First-principles data

compound  space group  functional  lowest optical phonon frequency at Γ (imaginary shown as negative) [cm-1]
Ti₃TaMo₈ intermetallic  Immm, #71  PBEsol  132.2
Ag₂HgSiS₃Te  Cm, #8  PBEsol  20.54
Mg3Bi2  R-3c  PBEsol  33.97
TaAu₂Cu intermetallic  P4/mmm, #123  PBEsol  86.07
Zr₂MnCu intermetallic  P4/mmm, #123  PBEsol  104.8
Sn₃TeSe₃  P2₁/m, #11  MACE-MPA-0 (machine-learned potential)  27.75
Ti₂ZnAl₃ intermetallic  Cmmm, #65  PBEsol  150.5
Ca2Ag  P-62m  PET-OMat-S (machine-learned potential)  50.14